Sc2MoO6 (space group P42/mnm) was studied in PBEsol's bands and phonons, by Fröhlich's formula, where its Fröhlich parameter max(α_e, α_h) equals 3.7.